r²SCAN+rVV10 run on CsVSSe2 (P-1), (010) surface, 6.6 Å film (remark: doubtful: the gap is so narrow that the bands may be crossed or inverted) finished: calculated smallest direct gap = 0.130 eV
HSE06 run on CrMo2CN2 (P-6m2), Se substituting for N, 1 in 8 finished: DOS near EF (about ±0.4 eV) = 0.151 states/eV per atom, electron spin polarization in an energy window around EF = 27.51 %, total spin moment ms of the cell = 9.51 Bohr magnetons, maximum local spin moment = 2.934 Bohr magnetons
LDA run on Mn2ZnC (R3m) finished: DOS near EF (about ±0.2 eV) = 0.798 states/eV per atom, Fermi velocity averaged over the Fermi surface = 2.217 10⁵ m/s, electron spin polarization in an energy window around EF = 13.65 %, maximum local spin moment = 1.697 Bohr magnetons
r²SCAN run on TaTe2Se2 (Pma2) finished: E_form = -0.4 eV per atom
PBEsol run on Fr2PdSe2 (Immm), As_Se defect, 1 out of 14 finished: total spin moment ms of the cell = 0.966 Bohr magnetons, maximum local spin moment = 0.260 Bohr magnetons
PBEsol run on AgAu3Al4O8 (Imm2) finished: atomic volume = 11 Å^3/atom
PBEsol run on InSeS (P21/c), neutral Se vacancy, 24-atom cell finished: calculated largest Eg near the Fermi energy = 0.837 eV, calculated HOMO-LUMO gap = 0.837 eV
optPBE-vdW run on Ca3Au8Sn3 (P-1), neutral O_i defect, 28-site supercell, all Δμ = 0 relative to the elemental phases (remark: doubtful: it includes the strain energy of another functional's geometry) finished: ΔEf = -2.5 eV
r²SCAN run on (110) V2MoMn surface (F-43m), 6.2 Å thick layer finished: E_surf = 3.1 J/m^2
mBEEF run on hexagonal Ti5Si3 finished: DOS near EF (about ±0.4 eV) = 0.641 states/eV per atom
PBEsol run on IrAlF6 (R-3) finished: E_form = -2.4 eV per atom
r²SCAN run on (101) RuRh4Al5 surface (P4/mmm), 8.7 Å thick layer finished: mean nearest-neighbor separation = 2.472 Å, vertical distance between the film's topmost and bottommost nuclei = 7.950 Å, minimum atomic pair distance r_min = 2.419 Å
HSE06 run on ordered Sc2Te1.75Se1.25 (P1) finished: mean interatomic distance between selenium and its 4 nearest neighbouring atoms = 2.742 Å
PBEsol run on InNbO4 (C2) finished: E_form = -2.3 eV per atom
HISS run on (10-10) Fr2ThI6 surface (P-3m1), 21.8 Å thick layer finished: calculated smallest direct gap = 4.452 eV
r²SCAN run on La4N2O, film with its surfaces parallel to the (11-20) planes, film thickness ~9 Å, plane indexed on the ordered lattice finished: WF = 2.6 eV
vdW-DF3-opt2 run on (110) CaSc4Ni5 surface (P4/mmm), 4.5 Å thick layer (remark: doubtful: it includes the strain energy of another functional's geometry) finished: E_surf = 1.3 J/m^2
r²SCAN run on SnSi2Ge3 (P-4m2) finished: a = 4.048 Å, lattice constant c = 17.28 Å
HSE06 run on Nb3WV2C6 (Pm) finished: DOS near EF (about ±0.4 eV) = 0.339 states/eV per atom
r²SCAN run on Ca3Hf2TaN6 (C2/m), (100) surface, 13.9 Å film finished: E_surf = 1.2 J/m^2
r²SCAN+rVV10 run on Cu3Sn (P6_3/mmc), Pt_Sn defect, 1 out of 6 finished: DOS near EF (about ±0.4 eV) = 0.293 states/eV per atom
r²SCAN+rVV10 run on K2NaMnCl6 (I4/m), neutral Cl_i defect, 30-site supercell, all Δμ = 0 relative to the elemental phases (remark: doubtful: it includes the strain energy of another functional's geometry) finished: ΔEf = 1.1 eV
PBEsol run on LiGaSi2O6 clinopyroxene (C2/c), Sb_Si defect, 1 out of 8 finished: substitution energy = 6.6 eV
PBEsol run on NaAlSn2O6 (R3) finished: harmonic mean of the directional hole effective masses = 3.076 m_0, GH = 83.99 GPa, polycrystalline Young's modulus (Hill) = 213.1 GPa, elastic constant C11 = 276.8 GPa, elastic constant C12 = 115.3 GPa, elastic constant C13 = 87.41 GPa